Simulation summary

We ran r2SCAN meta-GGA on orthorhombic AlFePd₆ (space group Cmmm) and found that its ħω_p is 4.28 eV, its rms Fermi velocity ⟨v_F²⟩^(1/2) is 4.78 ×10⁵ m/s, its ρ0λ product is 15.5 ×10⁻¹⁶ Ω m², its smallest intraband plasma frequency is 4.14 eV, its largest principal value of ωp is 4.50 eV and its ρλ product along the best axis is 13.6 ×10⁻¹⁶ Ω m². We ran r2SCAN meta-GGA on orthorhombic Al₈Pd₃Y₃ (space group Immm) and found that its reflectance at 450 nm is 52 %, its reflectance at 550 nm is 54 %, its reflectance at 633 nm is 60 % and its reflectance at 650 nm is 61 %.